Simulation summary

crystal; symmetry; case; method; remark; result
BaSr₂O₃; C2/m; -; rigid-ion Morse (force field); -; cell volume per atom 18 Å^3/atom
Mg₂Zn₄SeTe₅; P3m1; on the lattice of Cd2Zn4SeTe5; PET-OMat-S (machine-learned potential); -; "Voigt–Reuss–Hill shear modulus 16.92 GPa; E_Hill 43.91 GPa; elastic constant C11 61.41 GPa; elastic constant C12 23.97 GPa; elastic constant C13 20.43 GPa; elastic constant C33 72.76 GPa"
Mn2FeCoNi2; P3m1; -; r2SCAN meta-GGA; -; "lattice parameter a 4.030 Å; lattice constant c 5.100 Å; mass per unit volume 7.917 g/cc; avg. NN distance rNN 2.460 Å; minimum first-shell distance around Co 2.439 Å; distance from Co to its farthest first-shell neighbor 2.915 Å"
CrMn2AlB4; Pmmm; -; HSE06 hybrid DFT; -; cell volume per atom 8 Å^3/atom
C₈H₆O₄; P1̄; -; TASK; -; calculated band-gap energy 3.2 eV
AuCu₂Al; F4̄3m; -; DFT-LDA; doubtful: it includes the strain energy of another functional's geometry; ΔE (vs. P4/mmm phase) 10.29 meV per atom
Cd₂HgMgTe₄; Cm; -; DFT-LDA; -; formation energy -0.4 eV/atom
Mn₂FeSi; F4̄3m; -; GGA-PBEsol; doubtful; cell volume per atom 11 Å^3/atom